At the DFT (r2SCAN) level, the (10-10) surface of NiAs-type SnCu [P63/mmc] (14.3 Å film) shows a nearest-neighbor distance averaged over all atoms of 2.570 Å, a height difference between the highest and lowest nuclei in the film of 12.76 Å and a shortest nearest-neighbor distance of 2.472 Å.
At the MS2 level, ZrTa2Si6 [C222] (remark: doubtful: it includes the strain energy of another functional's geometry) shows a formation energy from the elements of -0.38 eV/atom.
According to DFT-PBEsol, the (112̄0) surface of AuAg [#166] (d_slab = 5.7 Å) has a vacuum work function of 4.58 eV.
According to DFT-PBE, the (112̄0) surface of ZrSiC₂ [#160] (d_slab = 8.2 Å) has an E_vac − E_VBM of 3.35 eV.
According to DFT-PBEsol, the (010) surface of ZrPtGe₂ [#31] (d_slab = 6.2 Å) has a N(E) within ~0.2 eV of EF of 0.587 states/eV per atom.
At the DFT-PBEsol level, the (110) surface of KNaSe [F-43m] (10.3 Å film) shows an E_vac − E_CBM of 1.94 eV.
At the DFT (r2SCAN) level, the (001) surface of OsGa₃ [#136] (d_slab = 13.5 Å) (remark: doubtful: it includes the strain energy of another functional's geometry) shows a surface formation energy of 2.09 J/m^2.
According to DFT-PBEsol, F(N) (next to 3 Ti and 3 Zr) in Zr₂TiN₃ [#164] (8.33% F substitution) has a unit cell dimension a of 3.166 Å, a c of 7.690 Å, a doped-site bond distance d_avg, averaged over the 6 nearest neighbours of 2.369 Å and a relative change in volume per atom of 1.421 %.
According to rev-vdW-DF2, an isolated sheet of GeBiSbTe₄ [#160] (2 ML) has a calculated minimum direct band gap of 0.490 eV. In experiments on bulk GeBiSbTe4 (trigonal, R-3m), the band gap is 0.2 eV.
At the PBE+D3(BJ) level, a sheet of Td-WSe2 [Pmn21] (1 layer) shows a cleavage energy of 0.54 J/m^2.
At the DFT-PBEsol level, C(N) (site 4 of 6) in InAlN₂ [#8] (1 out of 18) shows a unit cell dimension a of 12.24 Å, a unit-cell parameter b of 3.323 Å, a c of 7.889 Å, a doped-site bond distance d_avg, averaged over the 4 nearest neighbours of 2.056 Å and a relative change in volume per atom of 0.767 %.
At the DFT-PBEsol level, PtPdGe₂ [#11] shows a shortest nearest-neighbor distance of 2.482 Å.